Calculations on B1 In1 N2 [P3m1] with PBEsol (remark: doubtful: the cell is unstable against strain in DFT) yield an elastic constant C11 of -1516 GPa, an elastic constant C12 of 1881 GPa, an elastic constant C13 of 111.3 GPa, an elastic constant C33 of 576.2 GPa and an elastic constant C44 of 24.34 GPa.